DFT results

We ran r2SCAN+rVV10 on the short-circuited HfN(111)/wz-Al0.67Sc0.33N(0001)/HfN(111) heterostructure with each electrode terminated by its Hf plane (8-cation-layer film, minority cations ordered in zigzag chains, NaCl-type HfN electrodes strained to the film's lattice, monodomain, sharp interfaces) (remark: not checked against measurements; a band edge is near the Fermi level in r2SCAN+rVV10, so carriers may spill into the film) and found that its zero-field out-of-plane polarisation of the structure at the film centre, referenced to the layered hexagonal structure is 103.6 μC/cm2 and its electric flux density at the center of the film is 102.3 μC/cm2.

When a w-Al0.67Sc0.33N(0001) capacitor (Al(111) electrodes, shorted, V = 0) (8 cation planes thick, ordered alloy with zigzag chains of the rarer cation, fcc Al strained to fit the film, abrupt single-domain model, with 1/3 N removed for each outermost cation at its top interface, polarized away from the top interface) is calculated with r2SCAN+rVV10 (remark: not checked against measurements), the zero-field out-of-plane polarisation of the structure at the film centre, referenced to the layered hexagonal structure is 107.6 μC/cm2, the electric flux density at the center of the film is 108.6 μC/cm2, the perpendicular strain ε⊥ at the centre of the film, measured from bulk with the same in-plane lattice is 0.2 % and the mean out-of-plane polar cation–anion off-centring in the bulk material is 0.50 Å.

We ran r2SCAN+rVV10 on a w-Al0.67Sc0.33N(0001) capacitor (Pt(111) electrodes, shorted, V = 0) (8 cation planes thick, ordered alloy with zigzag chains of the rarer cation, fcc Pt strained to fit the film, abrupt single-domain model, with 2/3 N added for each outermost cation at its top interface, polarized away from the top interface) (remark: not checked against measurements; an electrode reconstructed) and found that its zero-field out-of-plane polarisation of the structure at the film centre, referenced to the layered hexagonal structure is 105.5 μC/cm2, its electric flux density at the center of the film is 104.9 μC/cm2 and its perpendicular strain ε⊥ at the centre of the film, measured from bulk with the same in-plane lattice is -0.1 %.

When the short-circuited NbN(111)/wz-Al0.75Y0.25N(0001)/NbN(111) heterostructure with each electrode terminated by its N plane (8-cation-layer film, minority cations ordered in zigzag chains, NaCl-type NbN electrodes strained to the film's lattice, monodomain, sharp interfaces) is calculated with r2SCAN+rVV10 (remark: not checked against measurements; the electrode is strained by up to 7.4%; an electrode reconstructed), the zero-field out-of-plane polarisation of the structure at the film centre, referenced to the layered hexagonal structure is 113.4 μC/cm2, the electric flux density at the center of the film is 112.6 μC/cm2 and the perpendicular strain ε⊥ at the centre of the film, measured from bulk with the same in-plane lattice is -0.1 %.